Calculated properties

Calculations on Nb5Rh4Au (P4/mmm) with r2SCAN yield a colour CIELAB (L*) of 83, a colour CIELAB (a*) of -1, a colour CIELAB (b*) of 4 and a colour CIELAB (C*) of 4.
Calculations on Al6ScY5 (Immm, orthorhombic) with r2SCAN yield a volume of 22.6 Å³/atom.
Calculations on C10H12BrNO4 (P-1, triclinic) with r2SCAN+rVV10 yield a hole mass (at 16° from [101]) of 10 m_e, a hole mass (at 18° from b) of 17 m_e and a hole mass (at 17° from [1−1−1]) of 21 m_e.
Calculations on AlRu5Sc4 (P4/mmm, tetragonal) with r2SCAN yield a permittivity at 633 nm (ε1) of 1.1 and a permittivity at 633 nm (ε2) of 7.8.